Calculated properties

harmonic transition-state theory on r²SCAN+rVV10//rev-vdW-DF2 predicts that Si(CH3)2(OH)* dissociation into Si(CH3)2* and OH* on Ru(0001) (remark: the same calculation in rev-vdW-DF2 missed its lab check on barriers) has a log10 of the rate constant of the forward reaction in s⁻¹ at 200 °C of 4.8, a log10 of the rate constant of the forward reaction in s⁻¹ at 300 °C of 6.2, a log10 of the rate constant of the forward reaction in s⁻¹ at 400 °C of 7.2 and a lg(k_rev/s⁻¹) at 300 °C, site-normalised, unit coverages of 8.5. harmonic transition-state theory on rev-vdW-DF2 predicts that the reaction BHCl2* → BHCl* + Cl* on Rh(211) (remark: this method missed its lab check on barriers) has a log10 of the rate constant of the forward reaction in s⁻¹ at 200 °C of 11.3, a log10 of the rate constant of the forward reaction in s⁻¹ at 300 °C of 11.6, a log10 of the rate constant of the forward reaction in s⁻¹ at 400 °C of 11.8, a lg(k_rev/s⁻¹) at 300 °C, site-normalised, unit coverages of 2.2 and a log10 of the reaction probability per gas-surface collision at 300 °C of 0.0.